bare amorphous HfO2, reaction Mo(CO)6 → MoC6O6* (in which its C bonds to the surface's O), 1.19 nm² cell by r2SCAN+rVV10 (remark: this method missed its lab check on barriers; one patch of a glass that a learned potential made) -> activation barrier from the adsorbed state 0.47 eV, ΔE_TS (vs. separated reactants) -0.71 eV